Relaxed structures from a DFT study of these cases:
- an N vacancy with added 2 H near the interface of Al2O3 on GaN(0001)
- an N vacancy near the interface of Al2O3 on GaN(0001)

They can include metastable forms and reference structures, such as a clean host or a free molecule. Learned potentials proposed many of the starting structures, and made any amorphous part.

A periodic cell (Al52Ga75H6N74O79, charge -3), relaxed in r2SCAN:
286
Lattice="11.4785 0 0 -0.4415 11.47 0 -0.3313 -0.3754 23.6772" pbc="T T T"
N 7.861 5.481 0.036
N 8.744 2.452 0.119
N 2.537 3.994 0.052
N 10.959 4.776 0.101
N 6.971 8.549 0.093
N 0.822 10.079 0.052
N 6.547 0.16 0.207
N 0.342 1.676 0.171
N 4.755 6.261 0.158
N 1.69 7.053 0.243
N 3.918 9.352 0.167
N 9.14 10.876 0.19
N 10.044 7.817 0.304
Ga 5.171 1.471 0.668
Ga 2.167 2.182 0.678
Ga 7.359 3.729 0.683
Ga 4.317 4.462 0.738
Ga 2.563 10.614 0.749
Ga 8.316 0.708 0.821
Ga 10.485 3.002 0.76
Ga 1.23 5.229 0.782
Ga 9.58 5.991 0.797
Ga 6.566 6.756 0.751
Ga 3.486 7.565 0.81
Ga 0.344 8.346 0.833
Ga 5.687 9.81 0.801
Ga 10.947 11.317 0.755
Ga 8.681 9.088 0.85
N 2.118 2.192 2.647
N 5.194 1.439 2.653
N 10.506 2.966 2.705
N 7.398 3.728 2.674
N 4.314 4.487 2.695
N 1.23 5.255 2.722
N 9.612 6.011 2.743
N 6.537 6.788 2.714
N 3.442 7.557 2.74
N 5.657 9.848 2.74
N 2.55 10.614 2.704
N 10.952 11.363 2.707
N 8.295 0.683 2.753
N 0.358 8.323 2.759
N 8.726 9.089 2.781
Ga 3.438 0.93 3.338
Ga 0.356 1.686 3.342
Ga 5.642 3.216 3.337
Ga 2.555 3.969 3.347
Ga 6.516 0.177 3.361
Ga 8.729 2.478 3.364
Ga 10.941 4.745 3.381
Ga 7.843 5.501 3.369
Ga 4.77 6.271 3.359
Ga 1.677 7.037 3.391
Ga 10.062 7.801 3.392
Ga 6.966 8.565 3.406
Ga 3.88 9.348 3.373
Ga 0.797 10.104 3.399
Ga 9.183 10.875 3.392
N 6.52 0.179 5.306
N 3.428 0.932 5.287
N 0.346 1.687 5.294
N 8.733 2.472 5.314
N 5.645 3.232 5.29
N 2.551 3.973 5.289
N 10.926 4.747 5.317
N 7.847 5.524 5.316
N 4.763 6.291 5.302
N 1.667 7.032 5.319
N 10.072 7.808 5.337
N 6.976 8.585 5.343
N 3.874 9.348 5.31
N 0.787 10.094 5.337
N 9.187 10.875 5.332
Ga 5.188 1.454 5.945
Ga 4.311 4.51 5.945
Ga -0.084 -0.092 5.994
Ga 8.296 0.68 5.96
Ga 2.103 2.199 5.968
Ga 10.508 2.963 5.976
Ga 7.407 3.747 5.97
Ga 1.221 5.248 5.973
Ga 9.613 6.032 5.991
Ga 6.525 6.798 5.98
Ga 3.422 7.558 5.98
Ga 0.364 8.299 6.033
Ga 8.758 9.086 5.998
Ga 5.637 9.862 5.97
Ga 2.551 10.619 5.975
N -0.079 -0.096 7.935
N 8.301 0.679 7.9
N 5.176 1.475 7.88
N 2.093 2.184 7.913
N 10.499 2.945 7.922
N 7.407 3.765 7.917
N 4.304 4.536 7.881
N 1.194 5.201 7.879
N 9.605 6.044 7.933
N 6.538 6.828 7.916
N 3.417 7.574 7.893
N 8.779 9.095 7.939
N 5.641 9.886 7.904
N 2.544 10.625 7.905
N 0.381 8.289 7.965
Ga 6.515 0.22 8.526
Ga 5.618 3.264 8.527
Ga 2.543 3.981 8.54
Ga 6.993 8.629 8.548
Ga 3.423 0.924 8.568
Ga 0.338 1.673 8.619
Ga 8.725 2.466 8.552
Ga 10.908 4.752 8.584
Ga 7.846 5.562 8.608
Ga 4.745 6.346 8.554
Ga 3.857 9.341 8.567
Ga 0.797 10.071 8.619
Ga 9.197 10.885 8.597
Ga 10.114 7.806 8.659
Ga 1.696 6.952 8.815
N 6.509 0.317 10.449
N 3.417 0.947 10.511
N 8.699 2.479 10.483
N 5.602 3.314 10.456
N 2.579 3.938 10.486
N 10.805 4.725 10.528
N 4.737 6.426 10.465
N 7.013 8.715 10.481
N 3.898 9.445 10.484
N 0.799 10.139 10.55
N 9.206 10.921 10.546
N 0.315 1.675 10.612
N 7.804 5.601 10.581
N 10.141 7.825 10.604
Ga 1.228 5.274 11.009
Ga 5.643 10.001 11.005
Ga 5.151 1.55 11.123
Ga 10.437 2.96 11.133
Ga 7.371 3.773 11.068
Ga 4.305 4.652 11.07
Ga 6.464 6.944 11.127
Ga 8.27 0.703 11.187
Ga 2.113 2.202 11.152
Ga 8.82 9.13 11.15
Ga 2.548 10.632 11.193
Ga -0.069 -0.157 11.289
Ga 9.581 6.087 11.294
Ga 3.219 7.691 11.259
Ga 0.65 8.287 11.422
H 0.618 6.636 11.675
H 2.722 6.074 12.022
H 8.274 0.646 12.722
O 5.442 10.289 12.839
O 7.288 3.361 12.891
O 0.838 4.741 12.852
O 4.787 4.76 12.925
O 6.631 7.513 12.911
O 4.86 1.768 12.973
O 1.862 2.247 13.03
O 4.13 7.728 12.998
O 9.01 9.073 13.024
O 10.331 2.851 13.112
O -0.247 10.781 13.117
O 2.568 10.88 13.083
O 9.041 6.197 13.228
O 0.007 7.904 13.434
Al 0.504 3.292 13.723
Al 5.582 3.267 13.745
Al 3.868 6.135 13.686
Al 5.408 8.728 13.697
Al 0.671 6.285 13.752
Al 8.177 7.717 13.757
Al 8.691 2.932 13.922
Al 4.185 11.191 13.877
Al 10.577 9.329 14.095
Al 1.164 11.138 14.332
Al 2.843 2.343 14.52
O 2.279 6.207 14.529
O 8.664 1.378 14.819
O -0.368 5.412 14.941
O 4.37 9.601 14.929
O 4.122 3.474 14.965
Al 9.333 5.799 15.025
O 5.569 0.569 15.099
O 6.817 8.529 15.058
O 3.102 0.715 15.225
O 0.446 0.817 15.209
O 8.889 4.097 15.194
O 6.637 2.991 15.257
O 1.381 3.129 15.307
O 9.281 7.695 15.339
O 0.698 9.669 15.285
O 9.431 10.295 15.296
Al 10.171 0.555 15.401
O 4.594 6.395 15.369
Al 7.063 1.214 15.659
O 7.403 5.963 15.864
Al 6.089 7.087 16.007
Al 7.957 9.6 16.028
Al 2.705 6.556 16.22
Al 7.411 4.218 16.336
O 7.248 11.112 16.538
Al 4.55 0.904 16.55
Al 4.145 9.287 16.598
Al 0.674 2.089 16.652
Al 4.302 4.025 16.652
Al -0.021 5.305 16.663
O 2.753 8.27 16.7
O 10.374 1.612 16.819
O 0.927 6.78 16.789
Al 0.987 8.744 16.774
O 9.779 5.876 17.06
Al 9.454 7.647 17.249
O 6.209 1.475 17.312
O 3.857 2.419 17.29
O 5.322 8.056 17.317
O 5.867 4.49 17.403
O 3.122 5.207 17.363
O 0.21 3.758 17.512
O 10.775 8.806 17.458
O 4.04 10.808 17.504
O 8.026 8.711 17.583
O 8.495 3.818 17.789
Al 9.485 2.433 18.049
Al 7.167 0.305 18.096
O 1.612 1.461 18.103
O 1.527 9.759 18.431
O 8.542 1.103 18.762
Al 9.06 5.319 18.755
Al 3.334 2.323 18.97
Al 5.047 7.636 19.025
Al 10.528 9.522 19.033
Al 1.688 -0.031 19.101
O 9.592 7.123 19.116
O -0.055 -0.258 19.188
Al 5.863 4.601 19.212
O 6.06 10.556 19.157
Al 2.873 5.344 19.294
Al 0.342 3.506 19.361
O 2.178 3.673 19.414
O 4.597 5.973 19.372
O 3.758 8.793 19.433
Al 7.411 9.327 19.396
Al 4.229 10.606 19.385
O 10.563 2.261 19.457
O 10.694 4.94 19.55
O 1.606 6.639 19.452
O 3.465 0.568 19.579
Al 1.94 8.437 19.642
O 8.943 10.156 19.571
Al 9.943 0.538 19.717
O 4.84 3.212 19.71
O 7.513 5.127 19.732
O 6.534 7.898 19.847
Al -0.253 6.689 19.866
O 0.1 8.524 20.089
O 1.629 -0.332 21.111
O 0.542 3.587 21.312
O 3.025 5.161 21.3
O 4.034 10.607 21.319
O 9.388 0.664 21.432
O 6.749 2.055 21.36
O 7.316 9.637 21.42
O 5.789 4.758 21.538
O 2.057 8.618 21.467
O 3.41 2.255 21.551
Al 5.252 2.913 21.564
O 8.965 3.837 21.588
O 10.817 6.33 21.606
Al 3.186 0.429 21.668
Al 7.595 5.104 21.657
O 8.045 6.874 21.726
O 4.845 7.624 21.7
Al 2.249 3.638 21.824
Al 6.658 8.054 21.777
O 10.102 9.238 21.833
Al 0.502 9.568 21.795
Al 8.365 2.12 21.918
Al 10.618 4.512 21.879
Al 4.467 5.89 21.976
Al 3.69 8.981 21.989
Al 8.755 10.423 21.996
Al 9.633 7.523 22.159
H -0.024 1.293 22.827
H 6.247 -0.244 22.862
H 1.354 6.705 22.9
N 3.108 0.492 23.64
N 5.267 2.853 23.644

A periodic cell (Al52Ga75H6N74O79, charge -3), relaxed in r2SCAN:
286
Lattice="11.4785 0 0 -0.4415 11.47 0 -0.3313 -0.3754 23.6772" pbc="T T T"
N 2.536 4.001 0.048
N 7.86 5.485 0.031
N 0.821 10.087 0.047
N 8.743 2.458 0.117
N 10.956 4.782 0.1
N 6.971 8.557 0.086
N 6.546 0.17 0.203
N 0.34 1.684 0.168
N 4.755 6.267 0.152
N 1.688 7.061 0.237
N 3.918 9.36 0.162
N 9.138 10.884 0.19
N 10.042 7.824 0.302
Ga 5.169 1.479 0.668
Ga 2.165 2.19 0.676
Ga 7.357 3.735 0.682
Ga 4.316 4.467 0.73
Ga 6.566 6.764 0.743
Ga 2.562 10.624 0.74
Ga 8.314 0.717 0.821
Ga 10.482 3.009 0.759
Ga 1.229 5.235 0.775
Ga 9.577 5.996 0.793
Ga 3.486 7.573 0.801
Ga 0.342 8.355 0.826
Ga 8.678 9.096 0.846
Ga 5.687 9.82 0.793
Ga 10.945 11.327 0.751
N 2.111 2.201 2.646
N 5.187 1.447 2.652
N 10.499 2.974 2.704
N 7.391 3.735 2.672
N 4.309 4.492 2.686
N 1.224 5.262 2.716
N 9.604 6.015 2.738
N 6.537 6.797 2.703
N 3.441 7.568 2.731
N 5.657 9.86 2.731
N 2.544 10.629 2.692
N 10.944 11.375 2.701
N 8.29 0.694 2.753
N 0.351 8.334 2.752
N 8.718 9.1 2.775
Ga 3.431 0.941 3.339
Ga 0.35 1.696 3.342
Ga 5.635 3.223 3.338
Ga 2.551 3.977 3.342
Ga 4.771 6.275 3.337
Ga 6.51 0.188 3.361
Ga 8.721 2.488 3.366
Ga 10.934 4.753 3.375
Ga 7.835 5.507 3.368
Ga 1.672 7.047 3.373
Ga 10.05 7.808 3.376
Ga 6.959 8.573 3.401
Ga 3.877 9.366 3.352
Ga 0.792 10.119 3.385
Ga 9.177 10.884 3.39
N 6.511 0.195 5.306
N 3.417 0.945 5.289
N 0.335 1.697 5.295
N 8.722 2.483 5.317
N 5.631 3.242 5.291
N 2.541 3.986 5.286
N 10.916 4.755 5.312
N 7.834 5.527 5.314
N 4.767 6.29 5.273
N 1.661 7.048 5.302
N 10.049 7.812 5.317
N 6.962 8.593 5.339
N 3.871 9.378 5.283
N 0.779 10.113 5.32
N 9.179 10.883 5.331
Ga 4.301 4.523 5.946
Ga 1.21 5.26 5.949
Ga 3.444 7.579 5.91
Ga 11.387 -0.083 5.995
Ga 8.287 0.689 5.962
Ga 5.175 1.467 5.954
Ga 2.092 2.213 5.971
Ga 10.496 2.971 5.978
Ga 7.389 3.753 5.98
Ga 9.597 6.037 5.985
Ga 6.515 6.805 5.981
Ga 0.336 8.322 5.978
Ga 8.744 9.092 5.993
Ga 5.629 9.877 5.967
Ga 2.542 10.63 5.973
N 3.452 7.602 7.799
N -0.084 -0.096 7.937
N 8.293 0.683 7.901
N 5.155 1.491 7.891
N 2.074 2.212 7.916
N 10.488 2.954 7.924
N 7.377 3.765 7.929
N 4.28 4.559 7.882
N 1.172 5.24 7.872
N 9.576 6.04 7.925
N 6.52 6.835 7.919
N 0.326 8.312 7.903
N 8.764 9.095 7.933
N 5.632 9.904 7.901
N 2.528 10.632 7.908
Ga 6.502 0.238 8.532
Ga 1.673 7.026 8.549
Ga 6.976 8.638 8.548
Ga 3.399 0.941 8.574
Ga 0.324 1.674 8.623
Ga 8.707 2.471 8.559
Ga 5.579 3.286 8.561
Ga 2.522 4.013 8.556
Ga 10.875 4.759 8.592
Ga 7.816 5.559 8.615
Ga 4.722 6.364 8.56
Ga 3.853 9.352 8.566
Ga 0.786 10.061 8.626
Ga 9.188 10.883 8.596
Ga 10.081 7.794 8.655
H 2.253 7.614 9.934
N 6.499 0.352 10.454
N 3.363 0.981 10.519
N 8.668 2.471 10.485
N 5.52 3.351 10.491
N 2.471 4.052 10.481
N 10.718 4.7 10.531
N 4.696 6.474 10.478
N 6.998 8.725 10.479
N 3.922 9.51 10.489
N 9.209 10.899 10.541
N 0.299 1.635 10.614
N 7.74 5.585 10.588
N 10.089 7.771 10.6
N 0.807 9.993 10.562
Ga 1.055 5.438 10.983
Ga 5.662 10.039 11.016
Ga 5.112 1.568 11.125
Ga 2.067 2.282 11.131
Ga 10.415 2.924 11.135
Ga 7.314 3.756 11.089
Ga 6.439 6.953 11.136
Ga 8.81 9.112 11.147
Ga 8.271 0.697 11.191
Ga 4.202 4.734 11.196
Ga 2.518 10.641 11.189
Ga 9.503 6.05 11.302
Ga 3.333 7.789 11.333
Ga -0.49 11.235 11.279
Ga 0.657 7.996 11.397
H 3.011 5.729 12.259
H 8.315 0.592 12.723
O 0.765 4.917 12.806
O 5.442 10.303 12.85
O 7.327 3.263 12.893
O 6.639 7.55 12.907
O 4.86 1.733 12.992
O 1.86 2.406 13.007
O 5.036 4.772 12.985
O 9.03 9.049 13.022
O 10.364 2.891 13.116
O 4.149 7.702 13.066
O -0.24 10.766 13.124
O 2.563 10.887 13.079
O 9.016 6.17 13.244
O 0.01 7.841 13.374
Al 0.501 3.454 13.721
Al 3.924 6.054 13.702
Al 5.417 8.75 13.719
Al 5.629 3.236 13.761
Al 8.18 7.707 13.763
Al 8.734 2.915 13.924
Al 0.709 6.316 13.874
Al 4.187 11.249 13.867
Al 10.588 9.297 14.071
Al 1.174 11.104 14.335
Al 2.824 2.363 14.506
O 2.319 6.176 14.579
O 8.692 1.366 14.823
O 4.11 3.491 14.948
O 4.374 9.621 14.939
O -0.349 5.34 14.96
Al 9.336 5.78 15.035
O 5.597 0.569 15.112
O 6.835 8.523 15.071
O 3.125 0.729 15.197
O 0.486 0.769 15.249
O 8.889 4.082 15.202
O 6.638 2.984 15.288
O 1.36 3.138 15.302
O 9.323 7.674 15.329
O 0.71 9.604 15.254
O 9.445 10.278 15.293
Al 10.2 0.536 15.404
O 4.614 6.36 15.419
Al 7.089 1.212 15.673
O 7.43 5.966 15.889
Al 6.107 7.083 16.03
Al 7.968 9.606 16.035
Al 2.749 6.551 16.248
Al 7.419 4.214 16.349
Al 4.569 0.914 16.549
Al 4.317 4.037 16.638
Al 4.154 9.297 16.604
O 7.272 11.117 16.555
Al 0.688 2.079 16.65
Al -0.005 5.289 16.692
O 2.769 8.266 16.723
O 10.389 1.611 16.815
O 0.935 6.775 16.768
Al 0.999 8.728 16.776
O 9.799 5.869 17.065
Al 9.469 7.641 17.245
O 6.222 1.474 17.327
O 3.871 2.428 17.279
O 5.334 8.067 17.326
O 5.877 4.495 17.411
O 3.127 5.195 17.387
O 0.223 3.746 17.532
O 10.789 8.8 17.457
O 4.043 10.818 17.509
O 8.042 8.702 17.578
O 8.51 3.817 17.798
Al 9.506 2.434 18.049
Al 7.181 0.309 18.11
O 1.634 1.459 18.1
O 1.531 9.76 18.429
O 8.557 1.11 18.767
Al 9.066 5.318 18.762
Al 3.337 2.325 18.955
Al 5.052 7.643 19.032
Al 10.539 9.526 19.027
Al 1.699 -0.03 19.101
O 9.599 7.121 19.115
O -0.045 -0.254 19.183
Al 5.865 4.605 19.217
O 6.069 10.556 19.161
Al 2.879 5.34 19.305
Al 0.349 3.504 19.378
O 2.183 3.667 19.431
O 4.601 5.98 19.381
O 1.609 6.641 19.447
O 3.764 8.801 19.44
Al 7.421 9.326 19.396
Al 4.237 10.614 19.388
O 10.577 2.257 19.464
O 3.473 0.575 19.584
O 10.701 4.941 19.558
Al 1.945 8.441 19.642
O 8.952 10.158 19.561
Al 9.953 0.539 19.72
O 4.839 3.217 19.709
O 7.517 5.13 19.733
O 6.543 7.899 19.848
Al -0.249 6.693 19.87
O 0.104 8.528 20.089
O 1.635 -0.329 21.108
O 0.543 3.589 21.32
O 3.025 5.169 21.3
O 4.041 10.614 21.321
O 9.392 0.666 21.432
O 6.75 2.055 21.356
O 7.325 9.64 21.414
O 5.79 4.76 21.534
O 2.059 8.621 21.466
O 3.418 2.26 21.558
Al 5.253 2.915 21.561
O 8.966 3.84 21.587
O 10.82 6.336 21.609
Al 3.191 0.436 21.665
Al 7.597 5.107 21.656
O 8.048 6.877 21.725
O 4.85 7.63 21.697
Al 2.253 3.64 21.818
Al 6.663 8.058 21.775
O 10.104 9.244 21.831
Al 0.504 9.573 21.791
Al 8.366 2.123 21.915
Al 10.617 4.517 21.879
Al 4.471 5.896 21.97
Al 3.693 8.987 21.984
Al 8.757 10.428 21.999
Al 9.634 7.529 22.157
H -0.026 1.304 22.824
H 6.245 -0.229 22.858
H 1.351 6.711 22.895
N 3.107 0.501 23.637
N 5.269 2.858 23.641

A periodic cell (Al52Ga75H6N74O79, charge -3), relaxed in r2SCAN:
286
Lattice="11.4785 0 0 -0.4415 11.47 0 -0.3313 -0.3754 23.6772" pbc="T T T"
N 7.855 5.483 0.036
N 8.742 2.457 0.118
N 2.535 3.999 0.056
N 10.955 4.782 0.1
N 6.963 8.553 0.088
N 0.817 10.087 0.05
N 6.541 0.168 0.203
N 0.339 1.689 0.168
N 4.75 6.262 0.157
N 1.685 7.059 0.24
N 3.912 9.353 0.159
N 9.133 10.882 0.191
N 10.038 7.822 0.303
Ga 5.165 1.477 0.671
Ga 2.164 2.191 0.681
Ga 7.355 3.732 0.683
Ga 4.311 4.468 0.745
Ga 6.559 6.761 0.747
Ga 2.561 10.62 0.741
Ga 10.942 11.332 0.744
Ga 8.308 0.717 0.817
Ga 10.48 3.013 0.76
Ga 1.226 5.235 0.778
Ga 9.575 5.993 0.793
Ga 3.482 7.57 0.805
Ga 0.339 8.354 0.826
Ga 8.673 9.094 0.841
Ga 5.678 9.819 0.79
N 8.284 0.707 2.748
N 5.187 1.457 2.655
N 2.113 2.217 2.651
N 10.499 2.991 2.707
N 7.391 3.743 2.674
N 4.306 4.504 2.704
N 1.226 5.274 2.72
N 9.605 6.02 2.738
N 6.527 6.802 2.71
N 3.437 7.574 2.736
N 5.647 9.868 2.731
N 2.549 10.636 2.695
N 10.941 11.393 2.693
N 0.349 8.344 2.753
N 8.71 9.11 2.768
Ga 3.431 0.954 3.336
Ga 0.35 1.714 3.34
Ga 5.636 3.233 3.341
Ga 6.508 0.195 3.358
Ga 8.725 2.499 3.364
Ga 2.545 3.994 3.362
Ga 10.942 4.768 3.387
Ga 7.834 5.517 3.363
Ga 4.761 6.289 3.361
Ga 1.671 7.057 3.383
Ga 10.042 7.818 3.363
Ga 6.951 8.584 3.393
Ga 3.872 9.366 3.365
Ga 0.79 10.137 3.369
Ga 9.173 10.899 3.373
N 6.512 0.205 5.305
N 3.42 0.971 5.284
N 0.341 1.735 5.289
N 8.735 2.504 5.316
N 5.639 3.257 5.294
N 2.536 4.018 5.312
N 10.94 4.786 5.328
N 7.838 5.545 5.308
N 4.751 6.317 5.307
N 1.654 7.074 5.311
N 10.033 7.834 5.298
N 6.952 8.611 5.328
N 3.862 9.374 5.303
N 0.778 10.156 5.298
N 9.172 10.912 5.31
Ga 5.18 1.479 5.948
Ga 0.322 8.362 5.941
Ga 11.376 -0.042 5.964
Ga 8.287 0.714 5.959
Ga 2.097 2.237 5.978
Ga 10.508 3.005 5.988
Ga 7.402 3.772 5.971
Ga 4.306 4.534 5.954
Ga 1.221 5.307 6.013
Ga 9.605 6.055 5.974
Ga 6.519 6.823 5.973
Ga 3.41 7.589 5.978
Ga 8.731 9.125 5.961
Ga 5.621 9.889 5.968
Ga 2.545 10.654 5.955
N 0.283 8.405 7.835
N -0.111 -0.016 7.899
N 8.29 0.723 7.901
N 5.169 1.495 7.883
N 2.091 2.24 7.926
N 10.514 3.014 7.935
N 7.41 3.788 7.916
N 4.309 4.555 7.89
N 9.602 6.063 7.912
N 6.536 6.851 7.91
N 3.397 7.596 7.901
N 8.727 9.154 7.894
N 5.615 9.911 7.903
N 2.543 10.662 7.884
N 1.219 5.32 7.95
Ga 6.508 0.24 8.53
Ga 5.628 3.276 8.527
Ga 4.747 6.358 8.549
Ga 6.968 8.656 8.54
Ga 0.767 10.159 8.529
Ga 3.414 0.958 8.579
Ga 0.336 1.725 8.63
Ga 8.743 2.505 8.557
Ga 2.547 4.035 8.579
Ga 10.934 4.817 8.631
Ga 7.851 5.58 8.606
Ga 10.038 7.855 8.559
Ga 3.836 9.362 8.576
Ga 9.184 10.924 8.582
Ga 1.605 7.153 8.738
N 0.777 10.17 10.446
N 6.506 0.291 10.456
N 3.414 0.922 10.523
N 8.756 2.505 10.491
N 5.651 3.274 10.456
N 2.629 3.952 10.519
N 4.845 6.359 10.46
N 10.015 7.846 10.495
N 6.993 8.722 10.473
N 3.857 9.338 10.501
N 9.207 10.939 10.534
N 0.333 1.692 10.618
N 10.943 4.805 10.571
N 7.862 5.584 10.579
Ga 0.525 8.201 10.85
Ga 5.602 9.97 11.001
Ga 5.152 1.522 11.132
Ga 10.505 3.025 11.146
Ga 7.409 3.768 11.078
Ga 4.38 4.599 11.062
Ga 6.543 6.931 11.124
Ga 8.784 9.161 11.143
Ga 8.28 0.721 11.176
Ga 2.125 2.213 11.181
Ga 1.459 5.438 11.189
Ga 2.52 10.572 11.183
Ga -0.059 -0.154 11.274
Ga 9.639 6.095 11.292
Ga 3.33 7.46 11.285
H 0.523 6.79 11.753
H 1.906 8.278 11.87
H 8.274 0.658 12.711
O 5.421 10.226 12.839
O 7.305 3.344 12.898
O 4.807 4.722 12.932
O 0.967 4.795 12.907
O 6.694 7.498 12.909
O 4.871 1.755 12.978
O 4.192 7.565 13.041
O 9.07 9.036 13.006
O 1.857 2.287 13.055
O 10.365 2.918 13.118
O -0.207 10.762 13.094
O 2.572 10.869 13.063
O 9.089 6.153 13.232
Al 5.427 8.67 13.709
Al 5.61 3.227 13.756
Al 0.51 3.388 13.805
Al 8.244 7.681 13.752
O -0.027 7.781 13.8
Al 8.72 2.921 13.917
Al 4.006 6.036 13.858
Al 0.73 6.266 13.898
Al 4.176 11.137 13.885
Al 10.65 9.312 14.079
Al 1.189 11.156 14.32
Al 2.86 2.345 14.525
O 2.378 6.132 14.586
O 8.695 1.358 14.805
O 4.34 9.537 14.922
O 4.142 3.482 14.975
O -0.32 5.194 14.957
Al 9.384 5.751 15.037
O 5.598 0.502 15.092
O 6.807 8.514 15.074
O 3.136 0.706 15.201
O 0.454 0.825 15.189
O 8.861 4.077 15.201
O 6.64 2.947 15.27
O 0.766 9.733 15.32
O 9.47 10.252 15.284
Al 10.19 0.519 15.401
O 1.429 3.114 15.361
O 9.213 7.624 15.372
O 4.673 6.334 15.49
Al 7.087 1.173 15.646
O 7.41 5.93 15.987
Al 7.99 9.56 16.018
Al 6.151 7.1 16.091
Al 2.717 6.507 16.288
Al 7.408 4.178 16.366
Al 4.573 0.871 16.542
O 7.302 11.088 16.532
Al 4.136 9.258 16.603
Al 0.692 2.046 16.662
Al 4.32 3.989 16.678
Al 0.005 5.224 16.693
O 2.755 8.222 16.743
Al 0.992 8.723 16.748
O 10.391 1.554 16.837
O 0.935 6.712 16.759
O 9.825 5.826 17.054
Al 9.447 7.59 17.249
O 6.225 1.426 17.299
O 3.872 2.377 17.289
O 5.875 4.414 17.445
O 3.127 5.152 17.407
O 5.325 8.069 17.357
O 10.781 8.749 17.439
O 4.033 10.781 17.502
O 0.207 3.691 17.551
O 8.025 8.674 17.581
O 8.516 3.779 17.801
Al 7.193 0.27 18.087
O 1.635 1.426 18.108
Al 9.512 2.399 18.058
O 1.515 9.732 18.437
O 8.549 1.08 18.77
Al 9.063 5.277 18.756
Al 3.331 2.291 18.964
Al 10.547 9.504 19.001
Al 1.697 -0.059 19.109
O 9.581 7.074 19.103
Al 5.04 7.625 19.055
O 6.068 10.529 19.148
O -0.048 -0.279 19.183
Al 5.862 4.575 19.238
Al 2.876 5.31 19.323
Al 0.342 3.468 19.396
O 2.176 3.635 19.446
O 4.597 5.957 19.388
O 1.602 6.612 19.449
Al 7.421 9.297 19.382
Al 4.237 10.59 19.387
O 10.569 2.223 19.483
O 3.75 8.781 19.459
O 8.955 10.123 19.549
O 3.474 0.546 19.59
O 10.696 4.907 19.57
Al 1.929 8.413 19.643
Al 9.945 0.503 19.722
O 4.826 3.192 19.725
O 7.518 5.101 19.738
Al -0.261 6.665 19.863
O 6.539 7.878 19.857
O 0.085 8.496 20.081
O 1.189 11.126 21.111
O 0.537 3.565 21.334
O 3.022 5.149 21.305
O 4.04 10.597 21.328
O 9.382 0.645 21.433
O 6.743 2.041 21.37
O 7.323 9.627 21.413
O 5.787 4.746 21.536
O 2.042 8.602 21.468
O 3.411 2.239 21.569
Al 5.245 2.898 21.573
O 8.963 3.826 21.594
O 10.813 6.322 21.607
Al 3.189 0.417 21.669
Al 7.596 5.095 21.657
O 8.045 6.866 21.729
O 4.842 7.614 21.698
Al 2.249 3.621 21.826
Al 6.659 8.048 21.775
O 10.102 9.234 21.836
Al 0.495 9.562 21.794
Al 8.364 2.109 21.915
Al 10.613 4.505 21.878
Al 4.467 5.88 21.975
Al 3.682 8.969 21.979
Al 8.751 10.413 22.004
Al 9.632 7.518 22.157
H -0.023 1.316 22.824
H 6.236 -0.231 22.858
H 1.349 6.711 22.897
N 3.103 0.496 23.643
N 5.262 2.858 23.651
